1. CdHg3Te4 (I-42m), +1% biaxial strain in the (100) plane: Stillinger-Weber (force field) volume 34.0 Å³ per atom
2. Ni2SiO4 (Fd-3m), at 20 GPa: r²SCAN net magnetic moment 0.57 μB per atom
3. Nb₃Si₅C₈ (P3m1, no. 156), uniaxial ε_[11̄00] = +2.4%, ε_⊥ = 0: PBEsol density of states within about 0.4 eV of the Fermi level 0.346 states/eV per atom, energy relative to the unstrained cell 7.401 meV/atom, uniaxial stress, positive in tension 9.017 GPa
4. ordered TaPtAl₀.₅In₀.₅ (P4̄m2, no. 115): MS1 mean electron effective mass 0.19 electron masses